Simulation summary

With rev-vdW-DF2//r2SCAN+rVV10, we obtain for the etch step (*Si)GeI3 + H(g) → *Si• + GeHI3(g) (H• breaking the last Ge-Si back bond, from the Ge side) on Si(111) with every top Si atom bearing a single H (1.15 nm² supercell) (remark: r2SCAN+rVV10 missed its lab check on barriers; its electronic state is in doubt; semilocal DFT tends to lower or remove radicals' barriers) a transition-state energy relative to the adsorbed products of 1.00 eV and an effective activation energy E_a,eff (largest uphill climb from any state to a later one, desorption included) of 0.42 eV.